Computed values

- amorphous HfO2 with 6.7 OH per nm², reaction O-H* + HfCp2Me2 → O-Hf(C5H5)Me2* + CpH (HfCp2Me2 = bis(cyclopentadienyl)dimethylhafnium) at a full inhibitor layer of butanethiol (bound by BuSH + OH* → C4H9S* + H2O; 3.3 per nm²), less one molecule per cell,, 1.19 nm² cell, gas at 10 Pa: transition-state theory on r2SCAN+rVV10 (remark: not checked against measurements; one patch of a glass that a learned potential made; with estimated vibrations) log10 of the prefactor of the reaction from the adsorbed state in s⁻¹ (250 °C) 11.3, log10 of the rate constant of the reaction from the adsorbed state in s⁻¹ (250 °C) 0.2
- bare Cu(111) slab, reaction ethanedithiol → HS* + C2H4* + HS* (in which further bonds part too; ethanedithiol = 1,2-ethanedithiol), 0.88 nm² cell, gas at 10 Pa: transition-state theory on r2SCAN+rVV10 (remark: this method missed its lab check on sticking probabilities; with estimated vibrations) log10 of the prefactor of the reaction from the adsorbed state in s⁻¹ (250 °C) 13.5, log10 of the rate constant of the reaction from the adsorbed state in s⁻¹ (250 °C) 8.2
- amorphous Si3N4 with 4.3 NH2 and 4.3 NH per 100 Å² of surface, reaction N-H* + HfCp(NMe2)3 → N-Hf(C5H5)(NMe2)2* + HNMe2 (HfCp(NMe2)3 = (cyclopentadienyl)tris(dimethylamido)hafnium) at a full inhibitor layer of acetylacetone (enol) (bound by Hacac + NH2* → C5H7O2* + NH3; 3.4 per nm²), 1.16 nm² cell, gas at 10 Pa: transition-state theory on r2SCAN+rVV10 (remark: not checked against measurements; from a constrained structure, not a true saddle; its edge-sharing tetrahedra may be unusually reactive; one patch of a glass that a learned potential made; the slab has a lower form; with estimated vibrations) log10 of the prefactor of the reaction from the adsorbed state in s⁻¹ (250 °C) 13.1, log10 of the rate constant of the reaction from the adsorbed state in s⁻¹ (250 °C) -62.5
- bare Ru(0001) slab, reaction Ru(chd)(CO)3 → C9H7O3Ru* + H* (by C-H scission; Ru(chd)(CO)3 = tricarbonyl(1,3-cyclohexadiene)ruthenium) at a full inhibitor layer of ethanol (bound by EtOH → C2H5O* + ½ H2; 5.7 per nm²), 1.57 nm² cell, gas at 10 Pa: transition-state theory on r2SCAN+rVV10 (remark: not checked against measurements; an unconfirmed saddle; the inhibitors move aside, over an unknown barrier; with estimated vibrations) log10 of the prefactor of the reaction from the adsorbed state in s⁻¹ (250 °C) 10.2, log10 of the rate constant of the reaction from the adsorbed state in s⁻¹ (250 °C) -5.1